{"compound": "BAlPSb", "space_group": "P3m1", "method": "MACE-MPA-0 (machine-learned potential)", "lowest optical phonon frequency at Γ (imaginary shown as negative) [cm⁻¹]": 71.46}
{"compound": "MoTaHf2Si4", "space_group": "Pmm2", "method": "DFT (r2SCAN)", "remark": "doubtful: it relaxed to a cell whose proportions differ from the given one's by over 8%", "formation enthalpy [eV/atom]": -0.34}